| compound | space group | system | method | remark | result |
|---|---|---|---|---|---|
| gas-phase process NbF5·THF + e⁻ → NbF5⁻ + THF⁺ + e⁻ | - | thf: tetrahydrofuran | B2GP-PLYP-D3(BJ)//ωB97X-D3(BJ) | not checked against measurements | thermochemical threshold at 0 K 8.72 eV |
| hydroxylated hexagonal La2O3(0001), with 10.0 OH per nm² | - | band of the bend of OH bonded to Hf and two La (the highest in wavenumber of 4 such; one mode per cell) at the reacting site after the step O-HfCl3* + H2O → O-HfCl2(OH)* + HCl (earlier: HfCl4 binds at O-H and loses Cl as HCl), 1.2 nm² cell | GGA-PBEsol | not checked against measurements; one of several forms of this termination; the product may have lower forms; rough, from few k-points | IR intensity per cell summed over both in-plane directions 220 km/mol |
| wurtzite AlN | P63mc | Pd on Al's site, net spin 2 μB at charge -1 and 1 μB at charge -2 | r²SCAN | such values missed their lab check | E(q = -1, Req of q = -2) − E(q = -1, Req of q = -1) 0.67 eV; S (q = -1, from the q = -2 geometry) 16; 1D effective phonon energy ħΩ, charge -1, -1/-2 CCD 34 meV; E(q = -2, Req of q = -1) − E(q = -2, Req of q = -2) 0.60 eV; S (q = -2, from the q = -1 geometry) 15; 1D effective phonon energy ħΩ, charge -2, -1/-2 CCD 29 meV |
| HfO2 | Pca21 | complex of the O self-interstitial and the O self-interstitial, C1-symmetric defect at the 3-fold O site, q = +2 | RPBE at r2SCAN's lattice | - | bond length O-O (the 3rd shortest at the defect) 1.500 Å; bond length O–O, 2nd shortest at the defect 1.477 Å; smallest bond length r(O–O) in the defect center 1.470 Å |
| OsAl | Pm-3m | freestanding (111) thin film (t = 0.43 nm), 5 atomic planes, top and bottom surfaces terminated by aluminum | PBEsol on rescaled r2SCAN geometries | this method missed its lab check on elements' work functions | WF 4.78 eV |
| SiH3N(CH3)2* dissociation to N(CH3)2* and SiH3* on the Si-terminated NbSi2(10-12) surface at a precoverage of 5.2 I nm⁻² | - | cell cross-section 1.53 nm^2 | r2SCAN+rVV10//rev-vdW-DF2 | the same calculation in rev-vdW-DF2 missed its lab check on clean surfaces' barriers; the layer rearranges into a higher form than its reference, and a lower one may exist; further bonds break past the saddle | ETS relative to the gas-phase reactant 0.82 eV |
| lead atom replacing tellurium in a free-standing 2H-MoTe2 monolayer | - | - | r2SCAN+rVV10 | - | equilibrium charge state at midgap 0.00 e |
| Ir(CH2CHCH2)(CO)3(ads) → Ir(CH2CHCH)(CO)3(ads) + H(ads) on Ir(211) at a CH2CHCH2 precoverage of 2.2 nm⁻² | - | cell cross-section 1.82 nm^2 | r2SCAN+rVV10//rev-vdW-DF2 | the same calculation in rev-vdW-DF2 missed its lab check on clean surfaces' barriers; it may split as it lands | forward barrier Ea,fwd, referenced to the adsorbed reactant 0.50 eV |
| gas-phase reaction of Pt(CH3)2(cod) and Al(C2H5)3 yielding Pt(C2H5)(CH3)(cod) and Al(C2H5)2(CH3) | - | cod: 1,5-cyclooctadiene | ωB97X-D3(BJ) | - | new Pt–C bond length in the first product 2.06 Å; Mayer bond order (MBO) of the newly formed Pt–C bond in the first product 0.90; q_Hirshfeld(Pt) in product 1 0.36 e; distance between the newly bonded Al and C atoms in the second product 1.96 Å; Mayer bond order (MBO) of the newly formed Al–C bond in the second product 1.08; Hirshfeld charge on Al in the second product 0.58 e |
| Mo | Im-3m | cleavage through a sheet of S on Mo sites in the (100) plane, 2.52 S per nm² or 1 per 4 primitive cells of the plane, neutral cell, cut between atomic planes 1.58 Å apart, with S on the relaxed surface after cleaving | r²SCAN | r2SCAN probably overstates the clean faces' magnetism | QTAIM atomic charge q(S) -0.99 e; minimum S-Mo distance 2.554 Å; signed perpendicular distance Δz of S above the outermost atom of the host -0.14 Å |
| clean InP (110) | - | reaction Sb (adatom) + P (top layer) → Sb (top layer) + P (adatom) (an adatom's exchange into the top layer), periodic surface cell, 1.47 nm² | HSE06-D3(BJ)//r2SCAN+rVV10 | not checked against measurements | ΔE_rxn 0.60 eV |
| wurtzite BeO | P63mc | vacancy of O next to interstitial H, charge -3, C1 symmetry, local vibrational mode: the highest of 3, mainly a stretch of Be-H | r²SCAN | rough, as the stretch pulls hard on its neighbours | deuterium isotopic shift Δν in the harmonic approximation (D substituted for the defect H) -557.2 cm^-1; harmonic frequency ratio r = ω(H)/ω(D) for deuterium substitution of the defect's hydrogen 1.362 |
| Ge(111) with a single hydrogen atom chemisorbed on each first-layer germanium atom | - | etch step (*Ge)SiH2(OH) + H2O(g) → *GeH + SiH2(OH)2(g) (H2O breaking the last Si-Ge back bond), supercell cross-section 1.25 nm² | r2SCAN+rVV10 | not checked against measurements | adsorption energy E_ads before reaction (negative = exothermic) -0.39 eV; ΔE (separated reactants → separated products) -0.66 eV; reaction energy before product desorption (relative to isolated reactants) -0.91 eV; desorption energy E_des of the volatile product 0.25 eV |
| amorphous In-Zn-O with In:Zn = 1:5 | - | H atom (of a hydroxyl; nearest O at 0.999 and 1.71 Å; its O has Zn at 2.01 Å (which has 4 O), Zn at 2.06 Å (4 O), In at 2.17 Å (5 O)) at an O vacancy holding two H (charge +2; as one H on metal and a hydroxyl; the missing O was bonded to 4 Zn; nearest metals Zn at 1.9 Å, Zn at 2.0 Å, Zn at 2.2 Å, Zn at 2.4 Å and Zn at 2.7 Å) | LAK on r2SCAN geometries | such values missed their lab check, which had only other elements; a learned potential made the glass | ²H quadrupole coupling constant C_Q 0.194 MHz; EFG tensor asymmetry 0.04 |
| atomic P on the Pt(111) surface | - | 2.1 P atoms/nm², most stable site | BEEF-vdW on rescaled rev-vdW-DF2 geometries | the same calculation in rev-vdW-DF2 missed its lab check on pure metals | P adsorbate formation energy relative to PH3(g) less 3/2 H2(g) (negative means exothermic) -2.21 eV |
| ordered Hf0.5Zr0.5O2 | P21 | Sr replacing Zr, alloy with an ordered atomic arrangement | r²SCAN | - | number of unpaired electrons in the +2 charge state 0.0; number of unpaired electrons in the 0 charge state 0.0; number of unpaired electrons in the -1 charge state 1; number of unpaired electrons in the -2 charge state 0.0 |
| 4H-SiC | P63mc | complex of Al replacing Si and B replacing C, 4H polytype, charge +1, spin 1/2, on the hexagonal site of Si and the quasi-cubic site of C, about Cs symmetry, nucleus: Si with 3 C at 1.86 to 1.90 Å and 1 B at 1.96 Å, 1.96 Å from the atom with the most spin, mean of 2 alike | DD-PBE0 on HSE06 geometries | this charge is never the stable one; probably depends on the cell's size; the isotropic part lacks core polarization | ²⁹Si isotropic hyperfine coupling constant 8.93 MHz; ²⁹Si anisotropic HFCC A_aniso (A∥ = A_iso + 2A_aniso) -6.77 MHz |
| Pd(111) + 3.8 F nm⁻² (terrace) | - | etch step *PdF + *F → PdF2(g) (the Pd is an adatom, and takes F from the terrace), 1.05 nm^2 surface supercell | RPBE//r2SCAN+rVV10 | not checked against measurements; its electronic state is in doubt | reaction energy with the products still adsorbed -0.88 eV; reaction energy with the product kept adsorbed in its lowest-energy geometry found -0.93 eV |
| In-Ga-Zn oxide (amorphous, 1:1:2 metal atomic ratio) | - | Zn atom (bonded to 4 O; 3.47 Å from the defect) at an O vacancy holding one H (charge -1; as H on metal; the missing O was bonded to 2 In and 2 Zn; nearest metals Zn at 1.9 Å, In at 2.1 Å, Zn at 2.7 Å, In at 3.0 Å and Ga at 3.2 Å) | r²SCAN | not checked against measurements; a learned potential made the glass; metals trap two of the electrons, and in HSE06 such forms are almost never as stable as charge +1; without the cell's charged background, about 0.2 eV higher per unit of positive charge; with the core hole its sign may differ | initial-state chemical shift of the Zn 1s binding energy from its mean in the defect-free film -0.27 eV; initial-state Zn 1s core-level binding energy shift relative to the same atom in the defect-free structure 0.28 eV |
| Hf at the Mo(110)/bcc Ta(110) coincidence interface | - | 1 solute per 0.63 nm², 9:8 surface unit cell match, twist angle 19.5°, Ta strain 1.1% and 1.1% | r²SCAN | this method missed its lab check; an idealized interface, with no sites tried inside the Ta; an atom of the conductor has entered the other material | solute-induced change in the work of separation per solute atom in the Rice-Wang model, solute on the Mo side after fracture (negative = embrittling) -0.87 eV; Δ(2γ_int), solute on the Mo fracture surface -0.22 J m⁻² |
| rocksalt MgO | - | complex of B replacing Mg and Ti replacing Mg, charge 0, spin 3/2, about C1 symmetry, nucleus: Mg with 6 O at 2.02 to 2.12 Å and 1 B at 2.53 Å, 4.26 Å from the atom with the most spin | DD-PBE0 on HSE06 geometries | a state with opposed spins is lower; the ground state is unsure; the isotropic part lacks core polarization | A_iso(²⁵Mg) -1.14 MHz; axial component b of the ²⁵Mg hyperfine tensor (A∥ = A_iso + 2b) -0.07 MHz |
| In-Ga-Zn oxide (amorphous, 3:1:2 metal atomic ratio) | - | In atom (neighbours O at 2.06, 2.11, 2.17 and 2.19 Å; H at 1.81 Å; nearest metal Zn at 3.01 Å; 1.81 Å from the defect) at an O vacancy holding one H (charge -1; as H on metal; the missing O was bonded to 3 In; nearest metals In at 1.9 Å, In at 2.2 Å, In at 2.2 Å, Zn at 3.5 Å and Zn at 3.5 Å) | r²SCAN | such values missed their lab check, which had only other elements; a learned potential made the glass; it may ionize in a larger cell; metals trap two of the electrons, and in HSE06 such forms are almost never as stable as charge +1; includes a lasting rearrangement of the glass | C_Q(¹¹⁵In) 226 MHz; EFG tensor asymmetry 0.73 |
| fluorite CaF2 | - | N_{i} diffusion, path: the lowest for long-range travel, charge +1 | HSE06 | the supercell may bias an open shell's anisotropy; not checked against measurements | minimum eigenvalue of ΔPij = Pij(saddle) − ⟨Pij(ground state)⟩, averaged over orientations, P being the elastic dipole tensor (positive for expansion) -2.8 eV; ΔP2 (ΔP1 ≤ ΔP2 ≤ ΔP3), principal values of the saddle-point elastic dipole minus the orientation-averaged ground-state dipole, positive = expansive 1.1 eV; largest principal value of the saddle-point elastic dipole tensor relative to the orientationally averaged ground-state dipole tensor (positive for lattice expansion) 1.1 eV |
| IrSi | Pnma | vacancy-assisted Na migration, Si sublattice, paired with V_Si, lattice parameters b < a < c, rich limits at the elemental references or the onset of spontaneous vacancy formation, other compounds not considered | optB86b-vdW on r2SCAN geometries | the same calculation in r2SCAN missed its lab check; may not be converged with the cell's size; an upper bound; diffusion in real samples may be far faster | diffusion activation energy at the equilibrium vacancy concentration under Ir-rich conditions 2.99 eV; diffusion activation energy at the equilibrium vacancy concentration under Si-rich conditions 4.28 eV |
| In-Ga-Zn oxide (amorphous, 2:1:3 metal atomic ratio) | - | Zn atom (bonded to 4 O; 3.04 Å from the defect) at an O vacancy holding one H (charge +1; as H on metal; the missing O was bonded to 2 In and 1 Ga; nearest metals In at 2.1 Å, In at 2.3 Å, Ga at 2.7 Å, Zn at 3.0 Å and Ga at 3.2 Å) | r²SCAN | not checked against measurements; a learned potential made the glass; includes a lasting rearrangement of the glass; without the cell's charged background, about 0.2 eV higher per unit of positive charge; with the core hole its sign may differ | initial-state chemical shift of the Zn 1s binding energy from its mean in the defect-free film 0.32 eV; initial-state Zn 1s core-level binding energy shift relative to the same atom in the defect-free structure 0.04 eV |
| RhCl(CO)2* → Rh(CO)2* + Cl* elementary reaction on Si-terminated MnP-type RhSi ((011) facet, axes b < a < c) with an Rh precoverage of 20.2 per nm² | - | cell cross-section 1.58 nm^2 | rev-vdW-DF2 | this method missed its lab check on clean surfaces' barriers; the surface itself rearranges; the clean surface's value is doubtful | TS energy shift, covered minus clean surface, gas-referenced -1.42 eV |
| aqueous H2O2 oxidation, with HF participating, of the Si–Ge bond in a cluster mimicking SiGe (SiH2(OH)-GeH3) | - | 3 extra explicit H2O, preassociated etchant at 1 mol/L, multistep oxidation | LC-ωPBE-D3(BJ)/SMD//B3LYP-D4 | this method missed its lab check; the change with temperature is unreliable; ωB97M-V's barriers for Ge and SiGe are far above those from measured etch rates | log10 of the per-bond transition state theory rate in s⁻¹ at 80 °C with 1 M preformed etchant complex -3.8 |
| pristine Rh(111) | - | surface Rh atom (bonded to 9 Rh, and to 2 C of the adsorbate; 0.2 Å above the adsorbate-free surface's top heavy atom) beside intact adsorbed dicobalt hexacarbonyl tert-butylacetylene, adsorption density 1.01 nm⁻² | PBEsol ΔSCF on r2SCAN+rVV10 geometries | its lab check passed, but had no case like this; partly dissociated, with a bond stretched by over 18%; at best metastable, as a reacted form is lower | rhodium 3d5/2 core-electron binding energy shift (ΔCEBE) from the same level in the substrate -0.12 eV |
| tetragonal (P42/nmc) ZrO2 with Y on 6.25% of the cation sites and Cl on 3.12% of the anion sites | - | stress-free, one quasi-random Zr30Y2O62Cl2 cell | GGA-PBEsol | the same calculation in r2SCAN+rVV10 missed its lab check | relative energy with respect to the ferroelectric Pca2_1 phase 27.3 meV per formula unit |
| cubic GaP | - | complex of N replacing P and Si replacing Ga, charge state 0, C_3v symmetry | HSE06 at r2SCAN's lattice | - | d(N–Si) at the defect (64-atom host supercell, 1 k-point) 1.834 Å |
| amorphous HfO2/monolayer WSe2 stack | - | Hf atom (bonded to 6 O at 1.94 to 2.55 Å; 1.9 Å from the defect's centre; 2.4 Å into the amorphous HfO2 from the interface) at an O vacancy (charge 0; 4.2 Å into the amorphous HfO2 from the interface) in a stack | PBEsol ΔSCF on HSE06+D3(BJ) geometries | atoms' shifts narrowly missed their lab check; one small model of the interface; the frozen core made Hf's shifts 21% too large in test molecules | Hf 4f chemical shift relative to the same atom in the absence of the defect -0.42 eV; initial-state term of ΔEB(Hf 4f) relative to the same atom in the defect-free model -0.04 eV; Hf 4f ΔBE, final-state part (with defect minus without, same atom) -0.38 eV |
| Ag substituting for one Si atom 5.1 Å below the Si-terminated (021) surface of TiSi2 in the C49 structure | - | lattice constants in the order a < c < b | rev-vdW-DF2 | this method missed its lab check on pure metals; the real surface would probably be partly covered by its own adatoms | Ag_Si defect formation energy with chemical potentials from solid Ag and solid Si 1.31 eV |